Simulation summary

crystal & space group & case & theory & vacuum work function [eV] \\
\hline
CeOs2 & Fd-3m & (311) surface & r2SCAN meta-GGA & 3.5 \\
Rb5Ba4Ta4O16 & Cmmm & (010) surface & r2SCAN+rVV10 & 2.4 \\
Hf2Sn & C2/m, no. 12 & (11-1) surface plane & r2SCAN meta-GGA & 4.2 \\
Bi3OTe3 & P6_3/m, no. 176 & (20-21) surface plane & r2SCAN+rVV10 & 3.9 \\
VMo2B4 & Immm, no. 71 & (101) surface plane & r2SCAN meta-GGA & 4.7 \\
Y2GaHf3N3 & C2/m, no. 12 & (31-1) surface plane & r2SCAN meta-GGA & 3.2 \\
LaNi2Zn3 & P6/mmm & (20-21) surface, no spin & r2SCAN meta-GGA & 3.8 \\
CoAl & Imma, no. 74 & (011) surface plane & r2SCAN meta-GGA & 4.3 \\
CuNb4S8 & F-43m, no. 216 & (100) surface plane & DFT (PBEsol) & 5.1 \\
Zr2TlB3 & P-6m2, no. 187 & (0001) surface plane & r2SCAN meta-GGA & 4.3 \\
Fe3Co5 & Cmmm, no. 65 & (111) surface plane & r2SCAN meta-GGA & 4.4 \\
Y4CuAu3Si4 & P6_3/mmc, no. 194 & (10-12) surface plane & r2SCAN meta-GGA & 3.2 \\
SrCuGa & P213 & (210) surface & r2SCAN meta-GGA & 3.3 \\
La2InGe2 & P4/mbm & (110) surface & r2SCAN meta-GGA & 3.2 \\
Pt3Si & C2/m, no. 12 & (20-1) surface plane & r2SCAN meta-GGA & 5.5 \\
YSn2Ge & Cmcm & (041) surface & r2SCAN meta-GGA & 4.2 \\
W3Ni2N & P4132 & (310) surface, no spin & r2SCAN meta-GGA & 4.5 \\
Zr3SiC & Cmcm & (010) surface & r2SCAN meta-GGA & 4.5 \\
TiTa2W3Re4 & R-3m & (11-20) surface & r2SCAN meta-GGA & 4.8 \\
Nb3Rh2B4 & Immm, no. 71 & (010) surface plane & r2SCAN meta-GGA & 4.5 \\
Fe2RhPt2Al & P2/m, no. 10 & (20-1) surface plane & r2SCAN meta-GGA & 4.9 \\
MgVRuIr & F-43m, no. 216 & (210) surface plane & r2SCAN meta-GGA & 4.0 \\
Sc2GeSe & I4_1/amd, no. 141 & (001) surface plane & r2SCAN meta-GGA & 4.1 \\
PrOs2 & P6_3/mmc, no. 194 & (10-11) surface plane & r2SCAN+rVV10 & 3.1 \\
LiPt2Al & P4/mmm, no. 123 & (101) surface plane & r2SCAN meta-GGA & 4.3 \\
TaRhTe2 & Pmna & (010) surface & r2SCAN+rVV10 & 4.6 \\
LiRh4In5 & C2/m, no. 12 & (100) surface plane & r2SCAN+rVV10 & 3.8 \\
W4ReB2P & I4/mcm, no. 140 & (111) surface plane & r2SCAN meta-GGA & 4.6 \\
Re2Pt4N & P6_3/mmc, no. 194 & (0001) surface plane & r2SCAN meta-GGA & 5.6 \\
AuMoN2 & P6_3/mmc, no. 194 & (10-10) surface plane & DFT (PBEsol) & 5.2 \\
Nb10O23 & C2/m, no. 12 & (110) surface plane & r2SCAN meta-GGA & 3.9 \\
Zr2Pb & P6_3/mmc, no. 194 & (0001) surface plane & r2SCAN meta-GGA & 3.3 \\